{"formula": "Ru3Cr", "sg": "Pmmn", "case": "(001) surface, 4.6 Å film", "xc": "HSE06", "computed bandgap [eV]": 0.00}
{"formula": "Ga8P2As4BiSb", "sg": "I-42m", "xc": "GFN1-xTB (tight binding)", "shear sound speed (polycrystalline) [km s⁻¹]": 2.236, "θD from the mean sound velocity [K]": 252.1}
{"formula": "Mg3Y3IrZn2", "sg": "P-62m", "case": "(10-10) surface, 12.3 Å film", "xc": "r2SCAN+SOC", "computed bandgap [eV]": 0.00}
{"formula": "NiPt6Co2", "sg": "Fmmm", "case": "(010) surface, 16.8 Å film", "xc": "PBEsol", "magnetic moment per atom [μ_B/atom]": 0.78}
{"formula": "Mo2Nb", "sg": "Fd-3m", "xc": "r²SCAN", "density of states within about 0.4 eV of the Fermi energy [states/eV per atom]": 1.011}
{"formula": "Mn2VSe3", "sg": "Pm", "case": "Cr-for-Mn substitution (8-fold site), 1 in 8", "xc": "PBEsol", "remark": "doubtful: the moment doesn't fit the electron count, so bands are partly filled on this k-mesh", "net spin magnetic moment per cell [μB]": 0.617, "maximum spin magnetic moment on a single atom [μB]": 3.718}
{"formula": "B4P2AsSb", "sg": "Cm", "case": "Sn substituting for As, 1 in 4", "xc": "r²SCAN", "substitution energy E_sub [eV]": 1.99}
{"formula": "In7PAs4Sb2", "sg": "R3m", "case": "neutral In vacancy (site 7 of 7), 42-atom cell", "xc": "PBEsol", "remark": "doubtful: it relaxed to a cell whose proportions differ from the given one's by over 8%", "net spin magnetic moment per cell [μB]": 0.755, "maximum spin magnetic moment on a single atom [μB]": 0.168}